{"formula": "a single Re adatom on Cu(111)", "xc": "transition-state theory on r²SCAN+rVV10", "remark": "this method missed its lab check on barriers; only a scale, as the barrier is under 3 kT", "rate per path of hopping in the easiest direction (25 °C) [s⁻¹]": 5.1e+11, "rate per path of hopping in the easiest direction (100 °C) [s⁻¹]": 6.1e+11, "rate per path of hopping in the easiest direction (250 °C) [s⁻¹]": 7.4e+11, "rate per path of hopping in the easiest direction (400 °C) [s⁻¹]": 8.2e+11}